Calculated properties

Compound  Case  Theory  Remark  Result
H-covered Ge(001)-2×1  reaction SiCl2(g) + H* → SiHCl2* (insertion in a surface bond) at a surface Ge atom, 2.56 nm² cell  transition-state theory on rev-vdW-DF2//r²SCAN+rVV10  not checked against measurements  log10 of the rate in s⁻¹ per unoccupied site for gas-phase reactant at 1 Torr crossing the barrier at 300 °C 0.8; log10 of the rate in s⁻¹ per unoccupied site for gas-phase reactant at 1 Torr crossing the barrier at 400 °C 0.9; log10 of the rate in s⁻¹ per unoccupied site for gas-phase reactant at 1 Torr crossing the barrier at 500 °C 1.0; log10 of the rate coefficient in s⁻¹ for crossing the barrier out of the adsorbed state at 300 °C 7.1; log10 of the rate coefficient in s⁻¹ for crossing the barrier out of the adsorbed state at 400 °C 7.9; log10 of the rate coefficient in s⁻¹ for crossing the barrier out of the adsorbed state at 500 °C 8.6
hydroxylated α-cristobalite SiO2(101) (4.9 OH/nm², single silanols)  etch step (*O)2SiF2 + PF5(g) → (*O)SiF3 + *OPF4 (PF5 breaking the Si-O back bond; once the site has reacted with 1 HF), supercell cross-section 1.63 nm²  transition-state theory on rev-vdW-DF2//r²SCAN+rVV10  r2SCAN+rVV10 missed its lab check on barriers; a barrierless path may exist  log10 of the forward rate per vacant site (s⁻¹) from the gas at a reactant partial pressure of 1 Torr and 25 °C -23.9; log10 of the forward rate per vacant site (s⁻¹) from the gas at a reactant partial pressure of 1 Torr and 250 °C -14.1; log10 of the forward rate per vacant site (s⁻¹) from the gas at a reactant partial pressure of 1 Torr and 600 °C -8.7; common logarithm of the rate coefficient in s⁻¹ for crossing the barrier from the adsorbed state at 25 °C -16.6; common logarithm of the rate coefficient in s⁻¹ for crossing the barrier from the adsorbed state at 250 °C -5.5; common logarithm of the rate coefficient in s⁻¹ for crossing the barrier from the adsorbed state at 600 °C 0.4
H-covered Si(001)-2×1  reaction Si3H8(g) + H* → SiH3* + Si2H6(g) (exchange with a surface group; the molecule's Si atom gives one of its own H atoms to the leaving group, and takes the surface's) at a surface Si atom, 2.36 nm² cell  transition-state theory on ωB97M-V//r²SCAN+rVV10 with a CCSD(T) cluster correction  not checked against measurements  log10 of the rate in s⁻¹ per unoccupied site for gas-phase reactant at 1 Torr crossing the barrier at 400 °C -10.1; log10 of the rate in s⁻¹ per unoccupied site for gas-phase reactant at 1 Torr crossing the barrier at 600 °C -7.5; log10 of the rate in s⁻¹ per unoccupied site for gas-phase reactant at 1 Torr crossing the barrier at 800 °C -5.8; log10 of the rate in s⁻¹ per unoccupied site for gas-phase reactant at 1 Torr crossing the barrier at 1000 °C -4.6; log10 of the rate coefficient in s⁻¹ for crossing the barrier out of the adsorbed state at 400 °C -2.2; log10 of the rate coefficient in s⁻¹ for crossing the barrier out of the adsorbed state at 600 °C 1.2
amorphous-phase HfO2, θ(F) = 6.7 nm⁻²  ligand transfer F* + SiHCl(CH3)2 → H* + SiFCl(CH3)2, which hands H to a top Hf atom (originally bonded to 5 F and 1 O), 1.19 nm^2 surface supercell  transition-state theory on ωB97M-V//r²SCAN+rVV10  r2SCAN+rVV10 missed its lab check on barriers; a higher saddle may lie on the way; one patch of a glass that a learned potential made; the barrier may be largely the molecule's release from another site; the products lie above the transition state; the surface is metastable, as it has a lower form  base-10 logarithm of the forward rate per unoccupied site in s⁻¹, from the gas at 1 Torr, 250 °C -5.0; base-10 logarithm of the forward rate per unoccupied site in s⁻¹, from the gas at 1 Torr, 350 °C -4.2; log10 of the unimolecular rate constant in s⁻¹ at 150 °C, adsorbed state to transition state -6.3; log10 of the unimolecular rate constant in s⁻¹ at 250 °C, adsorbed state to transition state -2.9; log10 of the unimolecular rate constant in s⁻¹ at 350 °C, adsorbed state to transition state -0.5
Si0.5Ge0.5(100)-(2×1) slab with every dimer atom bonded to a single H  etch step (*Ge)2(*SiH)GeF + HF(g) → (*Ge)(*SiH)GeF2 + *GeH (HF breaking the Ge-Ge back bond), 1.22 nm^2 surface supercell  transition-state theory on r²SCAN+rVV10  this method missed its lab check on barriers; one random arrangement of the alloy  base-10 logarithm of the forward rate per unoccupied site in s⁻¹, from the gas at 1 Torr, 25 °C -15.2; base-10 logarithm of the forward rate per unoccupied site in s⁻¹, from the gas at 1 Torr, 250 °C -7.4; base-10 logarithm of the forward rate per unoccupied site in s⁻¹, from the gas at 1 Torr, 600 °C -3.2; log10 of the unimolecular rate constant in s⁻¹ at 25 °C, adsorbed state to transition state -14.1; log10 of the unimolecular rate constant in s⁻¹ at 250 °C, adsorbed state to transition state -2.7; log10 of the unimolecular rate constant in s⁻¹ at 600 °C, adsorbed state to transition state 3.4
bilayer-stepped 4H-SiC(000-1):H surface  reaction SiH2(g) + H* → SiH3* (insertion in a surface bond) at a surface Si atom at a step's edge, periodic surface cell, 2.62 nm²  transition-state theory on ωB97M-V//r²SCAN+rVV10 with a CCSD(T) cluster correction  not checked against measurements; a structure isn't fully relaxed  log10 of the rate in s⁻¹ per unoccupied site for gas-phase reactant at 1 Torr crossing the barrier at 1100 °C 4.6; log10 of the rate in s⁻¹ per unoccupied site for gas-phase reactant at 1 Torr crossing the barrier at 1350 °C 4.4; log10 of the rate in s⁻¹ per unoccupied site for gas-phase reactant at 1 Torr crossing the barrier at 1600 °C 4.2
β-phase Si3N4(0001) with surface group densities of 6.0 nm⁻² (NH2) and 6.0 nm⁻² (NH)  reaction N-BCl2* + N2H4 → N-BCl(NHNH2)* + HCl (co-reactant's ligand exchange; following N-H* + BCl3 → N-BCl2* + HCl; the grafted B is bonded to one NH of the surface), periodic surface cell, 1.50 nm²  transition-state theory on ωB97M-V//r²SCAN+rVV10 with a CCSD(T) cluster correction  r2SCAN+rVV10 missed its lab check on barriers; the products lie above the transition state  log10 of the rate in s⁻¹ per unoccupied site for gas-phase reactant at 1 Torr crossing the barrier at 200 °C 4.5; log10 of the rate in s⁻¹ per unoccupied site for gas-phase reactant at 1 Torr crossing the barrier at 300 °C 3.8; log10 of the rate in s⁻¹ per unoccupied site for gas-phase reactant at 1 Torr crossing the barrier at 400 °C 3.3; log10 of the rate coefficient in s⁻¹ for crossing the barrier out of the adsorbed state at 100 °C 4.3; log10 of the rate coefficient in s⁻¹ for crossing the barrier out of the adsorbed state at 200 °C 6.1; log10 of the rate coefficient in s⁻¹ for crossing the barrier out of the adsorbed state at 300 °C 7.4
AlN(10-10) with every surface Al capped by one NH2 and every surface N by one H  reaction N-AlMe(OiPr)* + NH2 → N-Al(OiPr)(CH2)* + NH3 (hydrogen abstraction by a radical; following N-H* + AlMe2(OiPr) → N-AlMe(OiPr)* + CH4; the grafted Al is bonded to one N and one NH2 of the surface), slab area 0.93 nm² per cell  transition-state theory on r²SCAN+rVV10  not checked against measurements  log10 of the gas-surface reaction rate per available site (s⁻¹) at a reactant partial pressure of 1 Torr and 100 °C 4.3; log10 of the gas-surface reaction rate per available site (s⁻¹) at a reactant partial pressure of 1 Torr and 200 °C 4.1; log10 of the gas-surface reaction rate per available site (s⁻¹) at a reactant partial pressure of 1 Torr and 300 °C 4.0; log10 of the gas-surface reaction rate per available site (s⁻¹) at a reactant partial pressure of 1 Torr and 400 °C 3.9; common logarithm of the rate coefficient in s⁻¹ for reaction from the adsorbed state at T = 100 °C 10.6; common logarithm of the rate coefficient in s⁻¹ for reaction from the adsorbed state at T = 200 °C 10.8
hydroxylated α-Al2O3(0001) with 15.3 bridging OH/nm²  reaction O-AlEt2* + H2O → O-AlEt(OH)* + C2H6 (co-reactant's ligand exchange; following O-H* + AlEt3 → O-AlEt2* + C2H6; the grafted Al is bonded to one O and one OH of the surface), periodic surface cell, 1.37 nm²  transition-state theory on HSE06-D3(BJ)//r²SCAN+rVV10  r2SCAN+rVV10 missed its lab check on barriers  log10 of the rate in s⁻¹ per unoccupied site for gas-phase reactant at 1 Torr crossing the barrier at 100 °C 0.8; log10 of the rate in s⁻¹ per unoccupied site for gas-phase reactant at 1 Torr crossing the barrier at 200 °C 1.0; log10 of the rate in s⁻¹ per unoccupied site for gas-phase reactant at 1 Torr crossing the barrier at 300 °C 1.2; log10 of the rate in s⁻¹ per unoccupied site for gas-phase reactant at 1 Torr crossing the barrier at 400 °C 1.4; log10 of the rate coefficient in s⁻¹ for crossing the barrier out of the adsorbed state at 100 °C 3.0; log10 of the rate coefficient in s⁻¹ for crossing the barrier out of the adsorbed state at 200 °C 5.0
clean Ge(001)-(2×1) surface  reaction SiH3CH3(g) → SiH2CH3* + H* (dissociative adsorption; SiH2CH3 goes to the Ga atom and H to the Ge atom) at the two atoms of one dimer (bare Ge and bare Ga), periodic surface cell, 2.56 nm²  transition-state theory on rev-vdW-DF2//r²SCAN+rVV10  r2SCAN+rVV10 missed its lab check on barriers; one fragment hasn't reached its own site  log10 of the rate in s⁻¹ per unoccupied site for gas-phase reactant at 1 Torr crossing the barrier at 300 °C -2.0; log10 of the rate in s⁻¹ per unoccupied site for gas-phase reactant at 1 Torr crossing the barrier at 400 °C -1.4; log10 of the rate in s⁻¹ per unoccupied site for gas-phase reactant at 1 Torr crossing the barrier at 500 °C -1.0; log10 of the rate coefficient in s⁻¹ for crossing the barrier out of the adsorbed state at 300 °C 5.6; log10 of the rate coefficient in s⁻¹ for crossing the barrier out of the adsorbed state at 400 °C 6.6; log10 of the rate coefficient in s⁻¹ for crossing the barrier out of the adsorbed state at 500 °C 7.3
bare Cu(100) surface  etch step CF4(g) → CF3 (on 1 Cu) + F (on 2 Cu) (CF4 breaking its C-F bond), 1.01 nm^2 surface supercell  transition-state theory on RPBE//r²SCAN+rVV10  not checked against measurements  base-10 logarithm of the forward rate per unoccupied site in s⁻¹, from the gas at 1 Torr, 25 °C -28.8; base-10 logarithm of the forward rate per unoccupied site in s⁻¹, from the gas at 1 Torr, 250 °C -14.7; base-10 logarithm of the forward rate per unoccupied site in s⁻¹, from the gas at 1 Torr, 600 °C -6.9
clean anatase TiO2(101) surface  etch step SOCl2(g) → Cl (on 1 Ti) + SOCl (on 1 O and 1 Ti) (SOCl2 breaking its S-Cl bond), supercell cross-section 1.16 nm²  transition-state theory on RPBE//r²SCAN+rVV10  not checked against measurements  log10 of the forward rate per vacant site (s⁻¹) from the gas at a reactant partial pressure of 1 Torr and 25 °C -17.0; log10 of the forward rate per vacant site (s⁻¹) from the gas at a reactant partial pressure of 1 Torr and 250 °C -9.7; log10 of the forward rate per vacant site (s⁻¹) from the gas at a reactant partial pressure of 1 Torr and 600 °C -5.5
δ-ZnCl2(100)  ligand transfer Cl* + HCOOH → HCOO* + HCl, which hands HCOO to a top Zn atom (originally bonded to 4 Cl), 1.82 nm² cell  transition-state theory on rev-vdW-DF2//r²SCAN+rVV10  r2SCAN+rVV10 missed its lab check on barriers; a lower path may exist  base-10 logarithm of the forward rate per unoccupied site in s⁻¹, from the gas at 1 Torr, 150 °C -6.8; base-10 logarithm of the forward rate per unoccupied site in s⁻¹, from the gas at 1 Torr, 250 °C -5.3; base-10 logarithm of the forward rate per unoccupied site in s⁻¹, from the gas at 1 Torr, 350 °C -4.2; log10 of the unimolecular rate constant in s⁻¹ at 150 °C, adsorbed state to transition state 0.9; log10 of the unimolecular rate constant in s⁻¹ at 250 °C, adsorbed state to transition state 3.1; log10 of the unimolecular rate constant in s⁻¹ at 350 °C, adsorbed state to transition state 4.6
adsorbate-free GaP(001) in the 2×4 mixed-dimer structure  reaction PH3(g) → PH2* + H* (dissociative adsorption; PH2 goes to the Ga atom and H to the P atom) at the two atoms of one dimer (bare Ga and bare P), periodic surface cell, 2.36 nm²  transition-state theory on ωB97M-V//r²SCAN+rVV10  r2SCAN+rVV10 missed its lab check on barriers  log10 of the rate in s⁻¹ per unoccupied site for gas-phase reactant at 1 Torr crossing the barrier at 400 °C -2.1; log10 of the rate in s⁻¹ per unoccupied site for gas-phase reactant at 1 Torr crossing the barrier at 550 °C -1.1; log10 of the rate in s⁻¹ per unoccupied site for gas-phase reactant at 1 Torr crossing the barrier at 700 °C -0.5; log10 of the rate coefficient in s⁻¹ for crossing the barrier out of the adsorbed state at 400 °C 3.7; log10 of the rate coefficient in s⁻¹ for crossing the barrier out of the adsorbed state at 550 °C 5.3; log10 of the rate coefficient in s⁻¹ for crossing the barrier out of the adsorbed state at 700 °C 6.4
clean MgO(100) surface  etch step *Mg + *OH + HCl(g) → *Mg-Cl + H2O(g) (HCl turning OH into H2O; once the site has reacted with 1 HCl), supercell cross-section 1.41 nm²  transition-state theory on HSE06-D3(BJ)//r²SCAN+rVV10  not checked against measurements; the products lie above the transition state  log10 of the forward rate per vacant site (s⁻¹) from the gas at a reactant partial pressure of 1 Torr and 250 °C 0.7; log10 of the forward rate per vacant site (s⁻¹) from the gas at a reactant partial pressure of 1 Torr and 600 °C 1.7; common logarithm of the rate coefficient in s⁻¹ for crossing the barrier from the adsorbed state at 25 °C -4.0; common logarithm of the rate coefficient in s⁻¹ for crossing the barrier from the adsorbed state at 250 °C 3.3; common logarithm of the rate coefficient in s⁻¹ for crossing the barrier from the adsorbed state at 600 °C 7.2
uncovered monoclinic ZrO2 (-111)  etch step *Zr + *OH + HCl(g) → *Zr-Cl + H2O(g) (HCl turning OH into H2O; once the site has reacted with 1 HCl), 1.33 nm^2 surface supercell  transition-state theory on rev-vdW-DF2//r²SCAN+rVV10  not checked against measurements; the products lie above the transition state  base-10 logarithm of the forward rate per unoccupied site in s⁻¹, from the gas at 1 Torr, 600 °C 4.7; log10 of the unimolecular rate constant in s⁻¹ at 25 °C, adsorbed state to transition state 11.4; log10 of the unimolecular rate constant in s⁻¹ at 250 °C, adsorbed state to transition state 11.8; log10 of the unimolecular rate constant in s⁻¹ at 600 °C, adsorbed state to transition state 12.1